Rh₃CoAs₄P₄ (P1) by r2SCAN0 (remark: doubtful: it includes the strain energy of another functional's geometry) => mixing enthalpy with respect to P21/c RhAsP and P21/c CoAsP 16.17 meV atom⁻¹